Computed values

Compound & Symmetry & System & Method & Remark & Result \\
\hline
AuAg2Sb4 & C2/m & - & HSE12s & - & N(E) within ~0.2 eV of E$_{F}$ 0.290 states/eV per atom \\
Ti3Cr5 & Im-3m & on the lattice of V3Cr5 & MN15-L & doubtful & N(E) within ~0.2 eV of E$_{F}$ 0.807 states/eV per atom; spin polarisation of the electronic states near the Fermi level -77.07 %; largest local magnetic moment (spin contribution) 2.723 μ_B \\
ZrTaW$_{2}$C$_{4}$ & C2/m & - & r²SCAN & - & N(E) within ~0.2 eV of E$_{F}$ 0.215 states/eV per atom \\
Sc2Rh4ZnAl & R-3m & on the lattice of Sc2Rh4ZnSn & GGA-PBEsol & - & N(E) within ~0.2 eV of E$_{F}$ 0.341 states/eV per atom; arithmetic mean of the Voigt and Reuss shear moduli 66.91 GPa; Young's modulus (Voigt–Reuss–Hill average) 173.2 GPa; single-crystal elastic constant C11 230.7 GPa; single-crystal elastic constant C12 97.40 GPa; single-crystal elastic constant C13 92.99 GPa \\
Zr$_{4}$FeAl$_{2}$O & P$\bar{3}$m1 & - & HSE & - & N(E) within ~0.2 eV of E$_{F}$ 0.354 states/eV per atom \\
PdGaF$_{6}$ & C2/m & - & rev-vdW-DF2 & doubtful: the average over energy may be far from the value at the Fermi level itself, and can even change the other way & N(E) within ~0.2 eV of E$_{F}$ 0.668 states/eV per atom \\
ScMnGe & P4/nmm & - & HISS & - & N(E) within ~0.2 eV of E$_{F}$ 0.256 states/eV per atom; spin polarisation of the electronic states near the Fermi level -58.99 %; largest local magnetic moment (spin contribution) 4.279 μ_B; structural energy difference relative to the P$\bar{6}$2m form 1.22 meV/atom \\
Bi$_{3}$Te$_{2}$S$_{2}$ & C2/m & - & r²SCAN & - & N(E) within ~0.2 eV of E$_{F}$ 0.394 states/eV per atom \\
Hf$_{2}$NiSi$_{2}$ & C2/m & -1.2% biaxial strain in the (001) plane & r²SCAN & - & N(E) within ~0.2 eV of E$_{F}$ 0.495 states/eV per atom; strain energy 4.358 meV/atom; average of the two in-plane principal stresses (tension taken as positive) -3.977 GPa \\
Co$_{3}$Ga & Cmcm & no spin & GGA-PBEsol & - & N(E) within ~0.2 eV of E$_{F}$ 2.146 states/eV per atom; energy relative to the ferromagnetically initialized state 106.0 meV per Co atom \\
NiAg$_{4}$Al$_{5}$ & P3m1 & - & v2-sregTM & - & N(E) within ~0.2 eV of E$_{F}$ 0.365 states/eV per atom \\
UNiAs$_{2}$ & P4/nmm & - & LDA+SOC & not the ground state & N(E) within ~0.2 eV of E$_{F}$ 1.446 states/eV per atom; largest local magnetic moment (spin contribution) 0.887 μ_B; largest magnitude of the atomic orbital moment μ$_{L}$ 1.586 μ_B \\